Calculated properties

AsBi25O39 (P1, triclinic) by r2SCAN meta-GGA → field gradient Vzz (As) -1.09 ×10²¹ V/m², field gradient's asymmetry (As) 0.40, quadrupole coupling size (As) 8.21 MHz, highest NQR line (As) 4.21 MHz
Al2Fe9V (P4/mmm, tetragonal) by r2SCAN meta-GGA → site moments (V) -1.85 μB, site moments (Al) -0.16 μB
CoRuScZr (P4mm, tetragonal) by r2SCAN meta-GGA (remark: metallic, and in good metals electrons carry most of the heat) → bulk over shear modulus 1.89, longitudinal sound speed 5.67 km/s, transverse sound speed 3.16 km/s, mean sound speed 3.52 km/s, Debye temperature 412 K, minimum lattice thermal conductivity 1.0 W/(m K)
NbPd8Cu2 (C2/m) by r2SCAN meta-GGA → states at the Fermi level 0.41 per eV per atom
O4SSn (P-1, triclinic) by GW (G0W0 from r²SCAN) → calculated least direct gap 5.67 eV, quasiparticle weight at valence top 0.81, quasiparticle weight at conduction bottom 0.83, calculated band gap with spin-orbit coupling 5.59 eV, calculated least direct gap with spin-orbit coupling 5.64 eV
AgCa2Si3 (Fmmm, orthorhombic) by r2SCAN meta-GGA → elastic constant (C44) 34.0 GPa, elastic constant (C55) 68.8 GPa, elastic constant (C66) 33.2 GPa
Co6Sn6Y (Immm, orthorhombic) by r2SCAN meta-GGA → volume 16.8 Å³ per atom
Cs2LiRuI6 (P-3m1) by r²SCAN+rVV10 shifted to the HSE06 gap → refractive index at long wavelengths 2.13, electronic permittivity 4.54, refractive index at 589 nm 2.29, birefringence at long wavelengths 0.040, birefringence at 589 nm 0.184, onset of direct absorption at 1 per μm 1.89 eV
AgBa6O2 (C2/c, monoclinic) by r²SCAN+rVV10 → formation energy -1.26 eV per atom
Ge2MgNiO6 (C2/c, monoclinic) by r²SCAN+U → electron mass (at 20° from the normal to the bc plane) 0.37 m_e, electron mass (across that direction) 0.38 m_e
CeRb3Sb2Te6 (C2/m, monoclinic) by r²SCAN+rVV10 → other spins edge below the valence band top 0.70 eV, other spins edge above the conduction band bottom 0.07 eV
BaPdZnSb2 (P4/nmm) by r²SCAN+rVV10 (remark: metallic, and in good metals electrons carry most of the heat) → bulk over shear modulus 2.24, longitudinal sound speed 3.79 km/s, transverse sound speed 2.01 km/s, mean sound speed 2.24 km/s, Debye temperature 229 K, minimum lattice thermal conductivity 0.51 W/(m K)
RbCdPuBr6 (P-31c) by r²SCAN+U → volume 39.1 Å³ per atom
ScSnTa (P4/nmm, tetragonal) by r2SCAN meta-GGA → formation energy -0.42 eV per atom
ScRhAu2 (P4/mmm) by r2SCAN meta-GGA → interband ε2 (0.5 eV) 3.3, interband ε2 (0.75 eV) 5.1, interband ε2 (1 eV) 14, interband ε2 (1.25 eV) 30, interband ε2 (1.5 eV) 50, interband ε2 (2 eV) 38
InNi4 (I4/m, tetragonal) by r2SCAN meta-GGA → volume 12.3 Å³ per atom